Q: What does DFT (r2SCAN) give for BaGa2Si2 (space group Cmcm)?
A: The bulk modulus is 59 GPa.

Task: estimate the DFT (r2SCAN) result for Fe4Co5 (space group I4/mmm).
Answer: bulk modulus 196 GPa

Q: What does r2SCAN+rVV10 give for Rb2AgIrCl6 (space group Fm-3m)?
A: The bulk modulus is 41 GPa.

Q: What does DFT (r2SCAN) give for Sr2Pd2Ag (space group Immm)?
A: The bulk modulus is 59 GPa.

Task: estimate the DFT (r2SCAN) result for NiPdSi (space group P-62m).
Answer: bulk modulus 205 GPa

Q: What does DFT (r2SCAN) give for Sc6GeS3 (space group P21/m)?
A: The bulk modulus is 85 GPa.

Task: estimate the DFT (r2SCAN) result for rock salt tin monophosphide.
Answer: bulk modulus 82 GPa

Task: estimate the DFT (r2SCAN) result for MnFePd6 (space group P4/mmm).
Answer: bulk modulus 175 GPa